DFT results

We ran r²SCAN+U on orthorhombic LuCuO₃ (Pnma) and found that its net magnetization is 0.00 μB per atom.
When rhombohedral RbAuZn₂ (R3m) is calculated with r2SCAN meta-GGA, the net magnetization is 0.00 μB per atom.
When La2AcTaNb2O12 (Cmc21) is calculated with r2SCAN meta-GGA, the net magnetization is 0.00 μB per atom.
We ran r²SCAN+rVV10 on orthorhombic KGeNbO₅ (Pnma) and found that its net magnetization is 0.00 μB per atom.
When orthorhombic NaLiCaPd₂ (Pnma) is calculated with r2SCAN meta-GGA, the net magnetization is 0.00 μB per atom.
We ran r2SCAN meta-GGA on monoclinic La₅Sn₂O₁₂ (C2/m) and found that its net magnetization is 0.05 μB per atom.
We ran r2SCAN meta-GGA on MgHfSb2O8 (Immm) and found that its net magnetization is 0.00 μB per atom.
When rhombohedral BiAlO₃ (R3c) is calculated with r²SCANh, the net magnetization is 0.00 μB per atom.
We ran r²SCANh on trigonal BaTaNbO₆ (P3) and found that its net magnetization is 0.00 μB per atom.
When trigonal Ta₃V₆WGe₂ (P3m1) is calculated with GGA-PBEsol, the net magnetization is 0.00 μB per atom.
When orthorhombic BeAl₃As₃Se (Pmn2₁) is calculated with HSEsol, the net magnetization is 0.00 μB per atom.
When hexagonal LaAsO₄ (P6₂22) is calculated with r²SCAN0, the net magnetization is 0.00 μB per atom.